Computed values

With SevenNet-l3i5 (machine-learned potential), we obtain for a neutral Br vacancy in Rb2PdI2Br4 (I4/mmm) (36-atom cell, from the pure elements) an E_f of 0.62 eV.
Calculations on a neutral Zn vacancy (site 3 of 3) in CdZn3S3Se (Pmm2) (32-atom cell, from the pure elements) with PBEsol (remark: doubtful) yield an E_f of 3.97 eV.
Calculations on a neutral Ca-on-Sn antisite in CaLaAuSn (F-43m) (32-atom cell, from the pure elements) with AM05 (remark: doubtful: it includes the strain energy of another functional's geometry) yield an E_f of 1.76 eV.
Calculations on the neutral Al self-interstitial (Al_i) in In3Al2NP4 (Cm) (relative to the pure elements, supercell of 30 atoms) with r2SCAN yield an E_f of 0.92 eV.
Calculations on a neutral Zn-on-Mg antisite (Zn_Mg) (12-fold site) in SrMg8Zn4 (C2/m) (relative to the pure elements, supercell of 26 atoms) with PET-OMAD-S (machine-learned potential) yield an E_f of -0.10 eV.
With WC, we obtain for a neutral interstitial N atom (N_i) in Ag14GaGe (Amm2) (relative to the pure elements, supercell of 32 atoms) (remark: doubtful: it includes the strain energy of another functional's geometry) an E_f of 1.54 eV.
With BEEF-vdW, we obtain for a neutral Ta vacancy (V_Ta) (6-fold site) in Ta5MoN6 (P31m) (relative to the pure elements, supercell of 36 atoms) (remark: doubtful: it includes the strain energy of another functional's geometry) an E_f of 1.36 eV.
With MACE-MPA-0 (machine-learned potential), we obtain for a neutral Ag vacancy (V_Ag) in Ag2Ga2STe3 (C2) (relative to the pure elements, supercell of 32 atoms) an E_f of 0.37 eV.
Calculations on a neutral Hf vacancy (V_Hf) (site 1 of 3) in MgHf3Pd4 (P4/mmm) (relative to the pure elements, supercell of 32 atoms) with r2SCAN+rVV10 (remark: doubtful: it includes the strain energy of another functional's geometry) yield an E_f of 1.63 eV.
With r2SCAN+SOC, we obtain for a neutral Mg interstitial in BaMg6Zn4 (P-6m2) (33-atom cell, from the pure elements) (remark: doubtful: it includes the strain energy of another functional's geometry) an E_f of 1.63 eV.
With r2SCAN, we obtain for a neutral Cu-on-Al antisite (Cu_Al) in PtCu2Al (I-4m2) (relative to the pure elements, supercell of 32 atoms) an E_f of 1.14 eV.
With PBEsol, we obtain for a neutral Rh vacancy (V_Rh) (4-fold site) in SrRh6SbAs3 (P-6m2) (relative to the pure elements, supercell of 33 atoms) an E_f of 0.69 eV.